First-principles data

a-SiO₂ with CH₃ bonded to surface Si at 4.1 groups/nm², I atom (bonded to Si of the surface) of reacted HfI4 (split into HfI3 (on O) and I (on Si)), surface coverage 0.69 nm⁻² / r²SCAN on r²SCAN+rVV10 geometries (remark: one small patch, and a learned potential made the glass; other products may be lower) / Bader charge on I in the ground state: -0.59 e / Bader charge on core-ionised I, counting the hole's positive charge: 0.10 e / adsorbate's uptake of Bader electrons in response to core ionisation (overstates the charge transfer): 0.26
adsorbate-free Ir(111), I atom (bonded to Hf, and to 3 Ir of the surface) of intact adsorbed HfI4, surface coverage 0.98 nm⁻² / r²SCAN on r²SCAN+rVV10 geometries (remark: partly dissociated, with a bond stretched by over 18%; at best metastable, as a reacted form is lower) / Bader charge on I in the ground state: -0.09 e / Bader charge on core-ionised I, counting the hole's positive charge: 0.09 e / adsorbate's uptake of Bader electrons in response to core ionisation (overstates the charge transfer): 0.88
Al₂O₃(0001) (α phase, clean surface), I atom (bonded to Al of the surface) of reacted TiI4 (split into I3Ti (on Al and O) and I (on Al)), surface coverage 0.73 nm⁻² / r²SCAN on r²SCAN+rVV10 geometries (remark: other products may be lower) / Bader charge on I in the ground state: -0.79 e / Bader charge on core-ionised I, counting the hole's positive charge: 0.05 e / adsorbate's uptake of Bader electrons in response to core ionisation (overstates the charge transfer): 0.17
TiN(111) with a complete O monolayer at the would-be N positions and 1/3 ML of H bound to O, I atom (bonded to Hf; accepting an H bond from O; one of 4 alike) of intact adsorbed HfI4, surface coverage 1.08 nm⁻² / r²SCAN on r²SCAN+rVV10 geometries (remark: an idealized termination) / Bader charge on I in the ground state: -0.52 e / Bader charge on core-ionised I, counting the hole's positive charge: 0.06 e / adsorbate's uptake of Bader electrons in response to core ionisation (overstates the charge transfer): 0.53 / spread of the I 3d5/2 initial-state shifts across like atoms (highest minus lowest): 0.22 eV
adsorbate-free W(110), I atom (bonded to 3 W of the surface) of reacted EtI (split into C2H5 (on W) and I (on W)), surface coverage 0.88 nm⁻² / r²SCAN on r²SCAN+rVV10 geometries (remark: other products may be lower) / Bader charge on I in the ground state: -0.43 e / Bader charge on core-ionised I, counting the hole's positive charge: -0.09 e / adsorbate's uptake of Bader electrons in response to core ionisation (overstates the charge transfer): 0.67
adsorbate-free (111) surface of CoSi₂ with Si/Co/Si as its top three atomic layers, I atom (bonded to H, and to Co of the surface) of intact adsorbed HI, surface coverage 0.91 nm⁻² / r²SCAN on r²SCAN+rVV10 geometries (remark: at best metastable, as a reacted form is lower) / Bader charge on I in the ground state: 0.19 e / Bader charge on core-ionised I, counting the hole's positive charge: 0.32 e / adsorbate's uptake of Bader electrons in response to core ionisation (overstates the charge transfer): 0.80
bare RuAl(110) surface, I atom (bonded to Si; one of 2 alike) of intact adsorbed SiI4, surface coverage 1.00 nm⁻² / r²SCAN on r²SCAN+rVV10 geometries (remark: at best metastable, as a reacted form is lower; a charge-transfer final state, so the main line may lie higher) / Bader charge on core-ionised I, counting the hole's positive charge: 0.03 e / adsorbate's uptake of Bader electrons in response to core ionisation (overstates the charge transfer): 0.68
Ru(0001) with a quarter monolayer of atomic oxygen adsorbed at hcp hollows in a (2×2) arrangement, I atom (bonded to 3 Ru of the surface) of reacted HI (split into I (on Ru) and H (on Ru)), surface coverage 0.99 nm⁻² / r²SCAN on r²SCAN+rVV10 geometries (remark: other products may be lower) / Bader charge on I in the ground state: -0.10 e / Bader charge on core-ionised I, counting the hole's positive charge: 0.13 e / adsorbate's uptake of Bader electrons in response to core ionisation (overstates the charge transfer): 0.77